Simulation summary

We ran SevenNet-l3i5 (machine-learned potential) on In$_{4}$P$_{2}$AsSb in Pmm2 and found that its incompressibility is 47 GPa.

We ran PET-OMAD-S (machine-learned potential) on CaGa$_{2}$Se$_{4}$ in I-4 and found that its incompressibility is 27 GPa.

We ran PET-OMat-S (machine-learned potential) on half-Heusler MgAuSn and found that its incompressibility is 62 GPa.

In the lab, ZnO (wurtzite, P63mc) shows a bulk modulus of 139.4 GPa. We ran PBE+D3(BJ) on ZnO in P42/mnm and found that its incompressibility is 124 GPa.